With r2SCAN meta-GGA, we obtain for Ti4TaBi in P-1 a states at the Fermi level per eV per atom of its element (Ti 3d) of 0.74, a states at the Fermi level per eV per atom of its element (Ta 5d) of 0.52, a states at the Fermi level per eV per atom of its element (Bi 6s) of 0.029 and a states at the Fermi level per eV per atom of its element (Bi 6p) of 0.12.

Calculations on FeMg14CuO16 in Pmmm with r2SCAN+U yield a states at the Fermi level per eV per atom of its element (Cu 3d) of 1.15, a states at the Fermi level per eV per atom of its element (Fe 3d) of 1.24 and a states at the Fermi level per eV per atom of its element (O 2p) of 0.049.

With r2SCAN meta-GGA, we obtain for Ga3In3AuGe2 in P-62m a states at the Fermi level per eV per atom of its element (Ge 4p) of 0.35.

With r2SCAN meta-GGA, we obtain for PtHfLa in P4/nmm a states at the Fermi level per eV per atom of its element (La 5d) of 0.82, a states at the Fermi level per eV per atom of its element (La 4f) of 0.090, a states at the Fermi level per eV per atom of its element (Hf 5d) of 0.70 and a states at the Fermi level per eV per atom of its element (Pt 5d) of 0.12.

Calculations on Mn4GeAs3 in Pmm2 with r2SCAN meta-GGA yield a states at the Fermi level per eV per atom of its element (Mn 3d) of 0.43, a states at the Fermi level per eV per atom of its element (Ge 4s) of 0.062, a states at the Fermi level per eV per atom of its element (Ge 4p) of 0.26, a states at the Fermi level per eV per atom of its element (As 4s) of 0.030 and a states at the Fermi level per eV per atom of its element (As 4p) of 0.29.

Calculations on Ti4GaAl in C2/m with r2SCAN meta-GGA yield a states at the Fermi level per eV per atom of its element (Ti 3d) of 0.58, a states at the Fermi level per eV per atom of its element (Ga 4s) of 0.014, a states at the Fermi level per eV per atom of its element (Ga 4p) of 0.15 and a states at the Fermi level per eV per atom of its element (Al 3p) of 0.17.

Calculations on UPtSe4 in P2/m with r2SCAN+rVV10 yield a states at the Fermi level per eV per atom of its element (Pt 5d) of 0.44, a states at the Fermi level per eV per atom of its element (U 6d) of 0.11, a states at the Fermi level per eV per atom of its element (U 5f) of 0.91 and a states at the Fermi level per eV per atom of its element (Se 4p) of 0.23.

Calculations on Sn5Ni6Y3 in Immm with r2SCAN meta-GGA yield a states at the Fermi level per eV per atom of its element (Y 4d) of 0.86, a states at the Fermi level per eV per atom of its element (Ni 3d) of 0.84, a states at the Fermi level per eV per atom of its element (Sn 5s) of 0.048 and a states at the Fermi level per eV per atom of its element (Sn 5p) of 0.48.

Calculations on In17Sr2 in R-3m with r2SCAN meta-GGA yield a states at the Fermi level per eV per atom of its element (Sr 4d) of 0.28, a states at the Fermi level per eV per atom of its element (In 5s) of 0.085 and a states at the Fermi level per eV per atom of its element (In 5p) of 0.29.

Calculations on Sc2Cu3Al in P63/mmc with r2SCAN meta-GGA yield a states at the Fermi level per eV per atom of its element (Sc 3d) of 0.96, a states at the Fermi level per eV per atom of its element (Cu 3d) of 0.11 and a states at the Fermi level per eV per atom of its element (Al 3p) of 0.46.

With r2SCAN meta-GGA, we obtain for Ir2RhV in Cmcm a states at the Fermi level per eV per atom of its element (V 3d) of 0.31, a states at the Fermi level per eV per atom of its element (Rh 4d) of 0.34 and a states at the Fermi level per eV per atom of its element (Ir 5d) of 0.39.

With r2SCAN meta-GGA, we obtain for Ga3RhY3 in C2/m a states at the Fermi level per eV per atom of its element (Y 4d) of 0.57, a states at the Fermi level per eV per atom of its element (Rh 4d) of 0.30, a states at the Fermi level per eV per atom of its element (Ga 4s) of 0.016 and a states at the Fermi level per eV per atom of its element (Ga 4p) of 0.31.

Calculations on Ti8CN4 in R-3m with r2SCAN meta-GGA yield a states at the Fermi level per eV per atom of its element (Ti 3d) of 0.78, a states at the Fermi level per eV per atom of its element (C 2p) of 0.058 and a states at the Fermi level per eV per atom of its element (N 2p) of 0.060.

With r2SCAN meta-GGA, we obtain for LiGe in I41/a a states at the Fermi level per eV per atom of its element (Ge 4s) of 0.017 and a states at the Fermi level per eV per atom of its element (Ge 4p) of 0.072.

Calculations on HfNbO4 in P21/c with r2SCAN meta-GGA yield a states at the Fermi level per eV per atom of its element (Hf 5d) of 0.018, a states at the Fermi level per eV per atom of its element (Nb 4d) of 0.53 and a states at the Fermi level per eV per atom of its element (O 2p) of 0.029.

With r2SCAN meta-GGA, we obtain for PdSr3P4 in Immm a states at the Fermi level per eV per atom of its element (Sr 4d) of 0.089, a states at the Fermi level per eV per atom of its element (Pd 4d) of 0.26 and a states at the Fermi level per eV per atom of its element (P 3p) of 0.20.

With r2SCAN meta-GGA, we obtain for GaTi4Si7 in I-4m2 a states at the Fermi level per eV per atom of its element (Ti 3d) of 0.57, a states at the Fermi level per eV per atom of its element (Ga 4s) of 0.005, a states at the Fermi level per eV per atom of its element (Ga 4p) of 0.059 and a states at the Fermi level per eV per atom of its element (Si 3p) of 0.080.

With r2SCAN meta-GGA, we obtain for Sc3Pd2Al3 in P-62m a states at the Fermi level per eV per atom of its element (Sc 3d) of 0.84, a states at the Fermi level per eV per atom of its element (Pd 4d) of 0.12 and a states at the Fermi level per eV per atom of its element (Al 3p) of 0.46.

With r2SCAN meta-GGA, we obtain for Zn2PdTi5 in I4/mmm a states at the Fermi level per eV per atom of its element (Ti 3d) of 1.14, a states at the Fermi level per eV per atom of its element (Pd 4d) of 0.26 and a states at the Fermi level per eV per atom of its element (Zn 3d) of 0.020.

Calculations on Zn6PdRh in Fmmm with r2SCAN meta-GGA yield a states at the Fermi level per eV per atom of its element (Rh 4d) of 0.55, a states at the Fermi level per eV per atom of its element (Pd 4d) of 0.17 and a states at the Fermi level per eV per atom of its element (Zn 3d) of 0.009.

Calculations on AlFeTi2 in P4/mmm with r2SCAN meta-GGA yield a states at the Fermi level per eV per atom of its element (Ti 3d) of 0.82, a states at the Fermi level per eV per atom of its element (Fe 3d) of 0.40 and a states at the Fermi level per eV per atom of its element (Al 3p) of 0.14.

Calculations on Ga4Pd3IrLa2 in P-4m2 with r2SCAN meta-GGA yield a states at the Fermi level per eV per atom of its element (La 5d) of 0.89, a states at the Fermi level per eV per atom of its element (La 4f) of 0.10, a states at the Fermi level per eV per atom of its element (Ir 5d) of 0.58, a states at the Fermi level per eV per atom of its element (Pd 4d) of 0.25, a states at the Fermi level per eV per atom of its element (Ga 4s) of 0.051 and a states at the Fermi level per eV per atom of its element (Ga 4p) of 0.61.

Calculations on Bi6Sn2Sr5 in Pbam with r2SCAN+rVV10 yield a states at the Fermi level per eV per atom of its element (Sr 4d) of 0.013, a states at the Fermi level per eV per atom of its element (Sn 5s) of 0.008, a states at the Fermi level per eV per atom of its element (Sn 5p) of 0.007, a states at the Fermi level per eV per atom of its element (Bi 6s) of 0.001 and a states at the Fermi level per eV per atom of its element (Bi 6p) of 0.062.

Calculations on tantalum triselenide in P21/m with r2SCAN+rVV10 yield a states at the Fermi level per eV per atom of its element (Ta 5d) of 0.38 and a states at the Fermi level per eV per atom of its element (Se 4p) of 0.065.

Calculations on La8RuRh3 in C222 with r2SCAN meta-GGA yield a states at the Fermi level per eV per atom of its element (La 5d) of 0.89, a states at the Fermi level per eV per atom of its element (La 4f) of 0.076, a states at the Fermi level per eV per atom of its element (Ru 4d) of 0.16 and a states at the Fermi level per eV per atom of its element (Rh 4d) of 0.10.

With r2SCAN meta-GGA, we obtain for Pd4La3Ge2Si2 in Immm a states at the Fermi level per eV per atom of its element (La 5d) of 0.91, a states at the Fermi level per eV per atom of its element (La 4f) of 0.089, a states at the Fermi level per eV per atom of its element (Pd 4d) of 0.31, a states at the Fermi level per eV per atom of its element (Ge 4s) of 0.032, a states at the Fermi level per eV per atom of its element (Ge 4p) of 0.62 and a states at the Fermi level per eV per atom of its element (Si 3p) of 0.59.

Calculations on Ni3Cu13 in Amm2 with r2SCAN meta-GGA yield a states at the Fermi level per eV per atom of its element (Ni 3d) of 1.00 and a states at the Fermi level per eV per atom of its element (Cu 3d) of 0.11.

With r2SCAN meta-GGA, we obtain for Y2IrAl3 in P63/mmc a states at the Fermi level per eV per atom of its element (Y 4d) of 0.46, a states at the Fermi level per eV per atom of its element (Ir 5d) of 0.28 and a states at the Fermi level per eV per atom of its element (Al 3p) of 0.16.

Calculations on Co5MnTi6 in Immm with r2SCAN meta-GGA yield a states at the Fermi level per eV per atom of its element (Ti 3d) of 0.64, a states at the Fermi level per eV per atom of its element (Mn 3d) of 0.39 and a states at the Fermi level per eV per atom of its element (Co 3d) of 0.23.

With r2SCAN meta-GGA, we obtain for PuGa3 in R-3m a states at the Fermi level per eV per atom of its element (Pu 6d) of 0.29, a states at the Fermi level per eV per atom of its element (Pu 5f) of 1.44, a states at the Fermi level per eV per atom of its element (Ga 4s) of 0.021 and a states at the Fermi level per eV per atom of its element (Ga 4p) of 0.16.

With r2SCAN+rVV10, we obtain for RuTa3Se8 in Imm2 a states at the Fermi level per eV per atom of its element (Ru 4d) of 0.61, a states at the Fermi level per eV per atom of its element (Ta 5d) of 0.62 and a states at the Fermi level per eV per atom of its element (Se 4p) of 0.12.

Calculations on Al2Ba2Ge2P in C2/m with r2SCAN meta-GGA yield a states at the Fermi level per eV per atom of its element (Ba 5d) of 0.28, a states at the Fermi level per eV per atom of its element (Al 3p) of 0.12, a states at the Fermi level per eV per atom of its element (Ge 4s) of 0.019, a states at the Fermi level per eV per atom of its element (Ge 4p) of 1.09 and a states at the Fermi level per eV per atom of its element (P 3p) of 0.62.